Simulation summary

compound & symmetry & system & method & remark & formation energy per atom [eV/atom] \\
\hline
Y2GeI2 & R-3m & sheet, 1 layer & PBE+D3(BJ) & - & -1.4 \\
CdZnAl4O8 & F-43m & - & LAK & doubtful: it includes the strain energy of another functional's geometry & -2.8 \\
Ga3In2As5 & Cm & - & MACE-MPA-0+D3(BJ) (machine-learned potential) & - & -0.2 \\
GaIn4P5 & Imm2 & - & PET-OMat-S (machine-learned potential) & - & -0.3 \\
NbTi2ZrN4 & R3m & - & MACE-MPA-0 (machine-learned potential) & - & -1.5 \\
TaLaBa2O6 & C2/m & - & SevenNet-l3i5 (machine-learned potential) & - & -3.1 \\
In4Se3S & Pm-3m & - & DFT (LDA) & - & -0.5 \\
In3AlO6 & R3 & - & PBE+D3(BJ) & doubtful: it includes the strain energy of another functional's geometry & -1.9 \\